DFT results

MnFe₂Ni(110) surface [P4mm], thickness t = 3.4 Å / PBEsol+DMFT / maximum long-time d-shell magnetic moment in the paramagnetic phase 3.759 μB / maximum instantaneous local moment of a d shell 3.864 μB
Ti₂GaN MAX phase, Ru replacing Ga, substituted fraction x = 1/8 / PBEsol+DMFT / maximum long-time d-shell magnetic moment in the paramagnetic phase 0.126 μB / maximum instantaneous local moment of a d shell 1.551 μB